Simulation summary

Crystal & Space group & System & Theory & Remark & Isotropic hyperfine parameter a for ¹⁷O [MHz] & Anisotropic ¹⁷O hyperfine coupling constant b (A∥ = a + 2b) [MHz] & ¹⁷O quadrupole coupling constant [MHz] & Local spin population from Voronoi analysis [electrons] \\
\hline
alpha-quartz SiO2 & P3221 & F on O's site next to F on O's site, charge -1, spin 1/2, about C1 symmetry, nucleus: O with 2 Si at 1.59 to 1.68 Å, 3.71 Å from the atom with the most spin & PBEsol on HSE06 geometries & this charge is never the stable one & -49.1 & -8.01 & -4.51 & 0.057 \\